{"compound": "BaCa₂SnBr₈", "space_group": "P2/m, no. 10", "system": "119Sn Mössbauer spectrum", "method": "r2SCAN+rVV10", "isomer shift against CaSnO3 or SnO2 (Sn) [mm/s]": 4.25, "quadrupole splitting (Sn) [mm/s]": -0.26, "field gradient Vzz (Sn) [×10²¹ V/m²]": 3.07, "field gradient's asymmetry (Sn)": 0.28}
{"compound": "CuSnTeO₆", "space_group": "C2/c, no. 15", "system": "119Sn Mössbauer spectrum", "method": "r2SCAN meta-GGA", "isomer shift against CaSnO3 or SnO2 (Sn) [mm/s]": 0.18, "quadrupole splitting (Sn) [mm/s]": -1.01, "field gradient Vzz (Sn) [×10²¹ V/m²]": 10.7, "field gradient's asymmetry (Sn)": 0.96}
{"compound": "IrGa₂Sn", "space_group": "Cmcm, no. 63", "system": "119Sn Mössbauer spectrum", "method": "r2SCAN meta-GGA", "isomer shift against CaSnO3 or SnO2 (Sn) [mm/s]": 2.13, "quadrupole splitting (Sn) [mm/s]": -2.64, "field gradient Vzz (Sn) [×10²¹ V/m²]": 29.8, "field gradient's asymmetry (Sn)": 0.66}
{"compound": "Mn4SnO8", "space_group": "C2/m", "system": "119Sn Mössbauer spectrum", "method": "r2SCAN meta-GGA", "isomer shift against CaSnO3 or SnO2 (Sn) [mm/s]": 0.25, "quadrupole splitting (Sn) [mm/s]": -0.87, "field gradient Vzz (Sn) [×10²¹ V/m²]": 9.76, "field gradient's asymmetry (Sn)": 0.70}
{"compound": "La₃NiSn₃Ge₂", "space_group": "P6̄2m, no. 189", "system": "119Sn Mössbauer spectrum", "method": "r2SCAN meta-GGA", "isomer shift against CaSnO3 or SnO2 (Sn) [mm/s]": 2.13, "quadrupole splitting (Sn) [mm/s]": 1.13, "field gradient Vzz (Sn) [×10²¹ V/m²]": -12.4, "field gradient's asymmetry (Sn)": 0.79}
{"compound": "Heusler Ni₂HfSn", "system": "119Sn Mössbauer spectrum", "method": "r2SCAN meta-GGA", "isomer shift against CaSnO3 or SnO2 (Sn) [mm/s]": 1.19, "quadrupole splitting (Sn) [mm/s]": 0.00}
{"compound": "RbTiSn₂Cl₈", "space_group": "P1̄, no. 2", "system": "119Sn Mössbauer spectrum", "method": "r2SCAN+rVV10", "isomer shift against CaSnO3 or SnO2 (Sn) [mm/s]": 4.01, "quadrupole splitting (Sn) [mm/s]": 0.85, "field gradient Vzz (Sn) [×10²¹ V/m²]": -10.3, "field gradient's asymmetry (Sn)": 0.13}
{"compound": "LaRh₃Sn₂", "space_group": "Imma, no. 74", "system": "119Sn Mössbauer spectrum", "method": "r2SCAN meta-GGA", "isomer shift against CaSnO3 or SnO2 (Sn) [mm/s]": 1.55, "quadrupole splitting (Sn) [mm/s]": 1.11, "field gradient Vzz (Sn) [×10²¹ V/m²]": -12.8, "field gradient's asymmetry (Sn)": 0.51}
{"compound": "Mg₈AgSn₂", "space_group": "C2/m, no. 12", "system": "119Sn Mössbauer spectrum", "method": "r2SCAN meta-GGA", "isomer shift against CaSnO3 or SnO2 (Sn) [mm/s]": 1.99, "quadrupole splitting (Sn) [mm/s]": -0.20, "field gradient Vzz (Sn) [×10²¹ V/m²]": 2.28, "field gradient's asymmetry (Sn)": 0.47}
{"compound": "Mg₄In₇Sn", "space_group": "P1̄, no. 2", "system": "119Sn Mössbauer spectrum", "method": "r2SCAN meta-GGA", "isomer shift against CaSnO3 or SnO2 (Sn) [mm/s]": 2.69, "quadrupole splitting (Sn) [mm/s]": -0.79, "field gradient Vzz (Sn) [×10²¹ V/m²]": 9.53, "field gradient's asymmetry (Sn)": 0.03}
{"compound": "Mg₃Ru₂RhSn₃", "space_group": "P6̄2m, no. 189", "system": "119Sn Mössbauer spectrum", "method": "r2SCAN meta-GGA", "isomer shift against CaSnO3 or SnO2 (Sn) [mm/s]": 1.64, "quadrupole splitting (Sn) [mm/s]": -0.93, "field gradient Vzz (Sn) [×10²¹ V/m²]": 11.2, "field gradient's asymmetry (Sn)": 0.15}
{"compound": "BiInSn₂Br₈", "space_group": "P1̄, no. 2", "system": "119Sn Mössbauer spectrum", "method": "r2SCAN+rVV10", "isomer shift against CaSnO3 or SnO2 (Sn) [mm/s]": 3.99, "quadrupole splitting (Sn) [mm/s]": 0.70, "field gradient Vzz (Sn) [×10²¹ V/m²]": -8.39, "field gradient's asymmetry (Sn)": 0.14}
{"compound": "CdSnCl₄", "space_group": "P2/m, no. 10", "system": "119Sn Mössbauer spectrum", "method": "r2SCAN+rVV10", "isomer shift against CaSnO3 or SnO2 (Sn) [mm/s]": 4.40, "quadrupole splitting (Sn) [mm/s]": -0.33, "field gradient Vzz (Sn) [×10²¹ V/m²]": 3.64, "field gradient's asymmetry (Sn)": 0.75}
{"compound": "In₄SnBr₆", "space_group": "P4/mnc, no. 128", "system": "119Sn Mössbauer spectrum", "method": "r2SCAN+rVV10", "isomer shift against CaSnO3 or SnO2 (Sn) [mm/s]": 4.23, "quadrupole splitting (Sn) [mm/s]": 0.33, "field gradient Vzz (Sn) [×10²¹ V/m²]": -4.04, "field gradient's asymmetry (Sn)": 0.00}
{"compound": "Y2AuSn", "space_group": "P21/m", "system": "119Sn Mössbauer spectrum", "method": "r2SCAN meta-GGA", "isomer shift against CaSnO3 or SnO2 (Sn) [mm/s]": 1.81, "quadrupole splitting (Sn) [mm/s]": -0.24, "field gradient Vzz (Sn) [×10²¹ V/m²]": 2.55, "field gradient's asymmetry (Sn)": 0.85}
{"compound": "LaScNi₂Sn₂", "space_group": "P3̄m1, no. 164", "system": "119Sn Mössbauer spectrum", "method": "r2SCAN meta-GGA", "isomer shift against CaSnO3 or SnO2 (Sn) [mm/s]": 1.68, "quadrupole splitting (Sn) [mm/s]": -0.85, "field gradient Vzz (Sn) [×10²¹ V/m²]": 10.2, "field gradient's asymmetry (Sn)": 0.00}
{"compound": "TlBiSnS₃", "space_group": "P2₁/m, no. 11", "system": "119Sn Mössbauer spectrum", "method": "r2SCAN+rVV10", "isomer shift against CaSnO3 or SnO2 (Sn) [mm/s]": 3.36, "quadrupole splitting (Sn) [mm/s]": 1.13, "field gradient Vzz (Sn) [×10²¹ V/m²]": -13.5, "field gradient's asymmetry (Sn)": 0.22}
{"compound": "CsRbSnTe2Se", "space_group": "C2/m", "system": "119Sn Mössbauer spectrum", "method": "r2SCAN+rVV10", "isomer shift against CaSnO3 or SnO2 (Sn) [mm/s]": 1.67, "quadrupole splitting (Sn) [mm/s]": 1.02, "field gradient Vzz (Sn) [×10²¹ V/m²]": -11.1, "field gradient's asymmetry (Sn)": 0.83}
{"compound": "Pd₉Al₂Sn", "space_group": "P4/mmm, no. 123", "system": "119Sn Mössbauer spectrum", "method": "r2SCAN meta-GGA", "isomer shift against CaSnO3 or SnO2 (Sn) [mm/s]": 1.70, "quadrupole splitting (Sn) [mm/s]": -0.14, "field gradient Vzz (Sn) [×10²¹ V/m²]": 1.65, "field gradient's asymmetry (Sn)": 0.00}
{"compound": "HfRhIrSn", "space_group": "I4̄m2, no. 119", "system": "119Sn Mössbauer spectrum", "method": "r2SCAN meta-GGA", "isomer shift against CaSnO3 or SnO2 (Sn) [mm/s]": 1.28, "quadrupole splitting (Sn) [mm/s]": -0.43, "field gradient Vzz (Sn) [×10²¹ V/m²]": 5.14, "field gradient's asymmetry (Sn)": 0.00}
{"compound": "ZrFe4Sn", "space_group": "F-43m", "system": "119Sn Mössbauer spectrum", "method": "r2SCAN meta-GGA", "isomer shift against CaSnO3 or SnO2 (Sn) [mm/s]": 1.35, "quadrupole splitting (Sn) [mm/s]": 0.00}
{"compound": "Pd14AlSn", "space_group": "P4/mmm", "system": "119Sn Mössbauer spectrum", "method": "r2SCAN meta-GGA", "isomer shift against CaSnO3 or SnO2 (Sn) [mm/s]": 1.42, "quadrupole splitting (Sn) [mm/s]": 0.22, "field gradient Vzz (Sn) [×10²¹ V/m²]": -2.69, "field gradient's asymmetry (Sn)": 0.00}
{"compound": "CuScSnTe2Se", "space_group": "Cmcm", "system": "119Sn Mössbauer spectrum", "method": "r2SCAN meta-GGA", "isomer shift against CaSnO3 or SnO2 (Sn) [mm/s]": 3.77, "quadrupole splitting (Sn) [mm/s]": -0.34, "field gradient Vzz (Sn) [×10²¹ V/m²]": 4.13, "field gradient's asymmetry (Sn)": 0.04}
{"compound": "ZnIn₂SnCl₆", "space_group": "P1, no. 1", "system": "119Sn Mössbauer spectrum", "method": "r2SCAN+rVV10", "isomer shift against CaSnO3 or SnO2 (Sn) [mm/s]": 3.65, "quadrupole splitting (Sn) [mm/s]": 1.54, "field gradient Vzz (Sn) [×10²¹ V/m²]": -18.2, "field gradient's asymmetry (Sn)": 0.32}